At the r2SCAN meta-GGA level, an additional zinc atom in the amorphous NbN matrix (initial guess: largest voids, structure relaxed, mean across sites) (remark: a learned potential made the glass) shows a Bader partial charge of zinc at rest, not at the saddle point of 0.33 e, a volume of the Bader basin of Zn at its resting site of 14.0 Å3, a magnetic moment on Zn at its relaxed site of 0 μ_B and a minimum interatomic distance to Zn at its resting site of 2.14 Å.
According to r2SCAN+rVV10, lone zinc adatom on suspended monolayer 1H-WSe2 with one W vacancy and its entire first Se coordination shell of six atoms also vacant (adsorbed state, relaxed) has a QTAIM charge of Zn of 0.10 e, a local magnetic moment on the Zn atom from Hirshfeld partitioning of 0.03 μ_B, a total spin magnetic moment of 2 μ_B and a nearest-neighbour Zn–W distance of 3.03 Å.